First-principles data

Compound & Space group & Method & Number of 5s electrons per indium atom in filled states & Normalized first moment of the occupied In 5s projected density of states about EF [eV] & Number of 5p electrons per indium atom in filled states & Normalized first moment of the occupied In 5p projected density of states about EF [eV] & Number of 5s electrons per tin atom in filled states & Normalized first moment of the occupied Sn 5s projected density of states about EF [eV] \\
\hline
In2Sn & Fm-3m & r²SCAN & 1.4 & -4.67 & 1.6 & -3.71 & 1.4 & -7.39 \\